| Formula | Space group | Case | Method | Remark | Result |
|---|---|---|---|---|---|
| dizirconium silicide (Zr$_{2}$Si) | #194 | - | LDA | - | density of states within about 0.2 eV of the Fermi level 0.425 states/eV per atom |
| nickel dioxide (NiO$_{2}$) | #225 | - | HISS | doubtful: a missing or small moment may come from starting with too little spin, or none | density of states within about 0.2 eV of the Fermi level 0.530 states/eV per atom; mean Fermi velocity 3.863 10⁵ m/s |
| Ti3SeTe5 | P3m1 | on the lattice of Zr3SeTe5 | mBEEF | - | density of states within about 0.2 eV of the Fermi level 0.424 states/eV per atom |
| C15 LaNi2 | Fd-3m | - | optPBE-vdW | - | density of states within about 0.2 eV of the Fermi level 0.611 states/eV per atom; shear modulus (Hill average) 27.17 GPa; Young's modulus (Hill average) 74.64 GPa; elastic constant C11 128.5 GPa; elastic constant C12 83.37 GPa; elastic constant C44 30.77 GPa |
| Mg$_{3}$IrAu$_{2}$ | #123 | - | HSE | - | density of states within about 0.2 eV of the Fermi level 0.209 states/eV per atom |
| NbWMoS$_{6}$ | #156 | - | rVV10 | - | density of states within about 0.2 eV of the Fermi level 0.318 states/eV per atom; shear modulus (Hill average) 34.53 GPa; Young's modulus (Hill average) 86.43 GPa; elastic constant C11 200.0 GPa; elastic constant C12 59.03 GPa; elastic constant C13 14.86 GPa |
| YPd2Zn | Pmma | - | OFR2 | - | density of states within about 0.2 eV of the Fermi level 0.463 states/eV per atom |
| L12 TiPd$_{3}$ | - | - | HSE12s | - | density of states within about 0.2 eV of the Fermi level 0.240 states/eV per atom; mean Fermi velocity 5.681 10⁵ m/s |
| TbMnSb2 | P4/nmm | - | GGA-PBEsol | - | density of states within about 0.2 eV of the Fermi level 2.288 states/eV per atom; spin polarisation near the Fermi level -63.78 %; largest spin moment on one atom 5.800 μB |
| La$_{2}$Au$_{2}$CuPt$_{3}$ | #8 | +2.4% equibiaxial strain in (001) | GGA-PBEsol | doubtful | density of states within about 0.2 eV of the Fermi level 0.366 states/eV per atom |
| Al$_{4}$Pb | #164 | - | LDA | - | density of states within about 0.2 eV of the Fermi level 0.448 states/eV per atom |
| rutile-type tantalum dioxide | - | - | v2-sregTM | - | density of states within about 0.2 eV of the Fermi level 0.377 states/eV per atom |